Calculated properties

Compound	Symmetry	Method	Valence-band-edge spin splitting calculated with r²SCAN [meV]	r2SCAN k-linear spin-splitting coefficient at the VBM [eV Å]	r2SCAN Rashba fraction of the VBM spin texture [%]	Spin splitting at the bottom of the conduction band with the r2SCAN meta-GGA [meV]	Linear-in-k spin-splitting parameter of the conduction band edge from r²SCAN [eV Å]
ZnTe	R3m	r²SCAN with spin-orbit coupling	0.000	0.00	0.00	0.000	0.03